Computed values

Q: What does PET-OMat-S (machine-learned potential) give for tetragonal LaVGeN [#129]?
A: The elastic tensor component C44 is 84.70 GPa, the Poisson's ratio (Hill) is 0.272, the longitudinal wave velocity of the polycrystalline aggregate is 5.644 km/s, the transverse acoustic velocity vT in polycrystalline form is 3.157 km/s and the θD from the mean sound velocity is 406.4 K.